{"formula": "VWMoRu", "sg": "F-43m", "case": "Ti substitutional on vanadium, 1 in 8", "xc": "r2SCAN meta-GGA", "DOS near EF (about ±0.4 eV) [states/eV per atom]": 0.880}
{"formula": "Pt₁₃Ag₃", "sg": "P-6m2", "case": "Ir substitutional on Pt (next to 2 Ag and 10 Pt), 1 in 26", "xc": "DFT (PBEsol)", "DOS near EF (about ±0.4 eV) [states/eV per atom]": 1.094}
{"formula": "La₂Y₆AgAu₃", "sg": "I4mm", "xc": "SOGGA", "DOS near EF (about ±0.4 eV) [states/eV per atom]": 1.022, "formation energy referenced to the P4/mmm phases of LaY₃Ag₂ and LaY₃Au₂ [meV/atom]": -1.897}
{"formula": "CrFe₂AlB₄", "sg": "Pmmm", "case": "Ge substitutional on Al, 1 in 4", "xc": "WC", "DOS near EF (about ±0.4 eV) [states/eV per atom]": 0.523, "near-EF spin polarization [%]": 3.82, "net μ_spin per cell [μ_B]": 11.75, "maximum site-projected spin moment [μ_B]": 1.280}
{"formula": "MgY₂In₉", "sg": "P4/mmm", "xc": "WC", "DOS near EF (about ±0.4 eV) [states/eV per atom]": 0.452}
{"formula": "AuCu₂GaS₄", "sg": "I-42m", "case": "As substitutional on S, 1 in 16", "xc": "r2SCAN-L", "DOS near EF (about ±0.4 eV) [states/eV per atom]": 0.575}
{"formula": "Ba₂Au₃CuAs₄", "sg": "C222", "case": "Cd substitutional on Au (5-fold site), 1 in 9", "xc": "HSE06 hybrid DFT", "DOS near EF (about ±0.4 eV) [states/eV per atom]": 0.288}
{"formula": "LuNbSi", "sg": "P4/nmm", "xc": "DFT (PBEsol)", "DOS near EF (about ±0.4 eV) [states/eV per atom]": 0.762, "elastic constant C11 [GPa]": 129.4, "elastic constant C12 [GPa]": 150.0, "elastic constant C13 [GPa]": 72.53, "elastic constant C33 [GPa]": 230.0, "elastic constant C44 [GPa]": 69.77}